Computed values

Nb2OsB2 in P4/mnc by r²SCAN, with independent particles => film k at 365 nm 2.87, n_film(365 nm) 3.45
Hf3CS3 in P21/m by r²SCAN, with independent particles => film k at 365 nm 1.52, n_film(365 nm) 2.46
KNi4P2 in #166 by r²SCAN, with independent particles => film k at 365 nm 1.74, n_film(365 nm) 1.89
Cu2Nb2O7 in #15 by r²SCAN+U with the gap of HSE06, with independent particles => film k at 365 nm 0.02, n_film(365 nm) 2.32
ScOs3B4 in Cmcm by r²SCAN, with independent particles => film k at 365 nm 2.41, n_film(365 nm) 3.95